Crystal	Space group	Case	Method	Remark	Ionization energy [eV]
MgH2OCl2	Pnma	(100) surface, 13.2 Å film	DFT-r2SCAN	-	7.62
BaTiO3	C2/m	(001) surface, 12.1 Å film	DFT-PBEsol	-	6.26
scandium(III) telluride (Sc2Te3)	Fddd, no. 70	(001) face, d_slab = 18.2 Å	DFT (LDA)	-	5.06
Sn2GeS2Se4	C2/m, no. 12	2D form, 2L	rVV10	-	6.11
(11-20)-oriented WC-type hafnium monosulfide surface	-	d_slab = 6.7 Å	TASK	-	2.71
(001)-oriented EuHfS3 surface	Pnma, no. 62	d_slab = 12.9 Å	HISS	doubtful: this k-mesh is coarse for a metal	5.85
HfZr2SiC4	P3m1	(11-20) surface, 6.9 Å film	DFT-HSE06	-	3.48
(100)-oriented Mg2AuGaSe4 surface	I-42m, no. 121	d_slab = 8.9 Å	DFT-HSE06	-	6.51
(001)-oriented Ge2Si surface	C2, no. 5	slab thickness 12.1 Å, H-passivated	DFT-HSE06	-	5.41
B4P3As	P3m1	(11-20) surface, 8.1 Å film	DFT-r2SCAN	-	5.74
(010)-oriented Cu2GeSe2Te surface	Imm2, no. 44	d_slab = 11.9 Å	DFT-HSE06	doubtful: this k-mesh is coarse for a metal	5.00
(100)-oriented AgInGeO4 surface	I-4, no. 82	d_slab = 10.8 Å	DFT-PBEsol	-	7.03
GaSe2	P-1, no. 2	2D form, 4L	HSE06+D3	-	5.25
(110)-oriented MgPb4S4Se surface	C2/m, no. 12	d_slab = 11.6 Å	DFT-HSE06	-	5.06
(100)-oriented Rb2MgCl2Br2 surface	I4/mmm, no. 139	d_slab = 10.0 Å	DFT-PBEsol	-	5.81
NaSrBi	-	(10-10)-cut slab, thickness: approx. 7 Å, indexing: ordered cell, substitution: Ba for outermost Sr	HISS+SOC	-	2.71
(100)-oriented RuNbO4 surface	P-42_1m, no. 113	d_slab = 9.6 Å	r²SCAN+D3(BJ)	-	6.32
tellurium dioxide (TeO2)	Fdd2, no. 43	(010) face, d_slab = 10.6 Å	HSEsol+SOC	-	6.77
(110)-oriented Ga3PAs2 surface	C222_1, no. 20	d_slab = 15.9 Å	HISS+SOC	-	5.44
(010)-oriented ordered In0.5Al0.5Se surface	C2/c, no. 15	d_slab = 12.1 Å	HISS	-	6.19
(100)-oriented KHSe3 surface	P-1, no. 2	d_slab = 6.3 Å	BEEF-vdW	-	4.75
SnH2F2	P21	sheet, 2 layers	HSE06+D3(BJ)	-	6.53
ordered WS1.5Se0.5	P2_1/m, no. 11	2D form, 1-layer	DFT (LDA)	doubtful	5.98
Rb3HCl2	P-3m1	(11-20) surface, 9.0 Å film	DFT-HSE06	-	4.46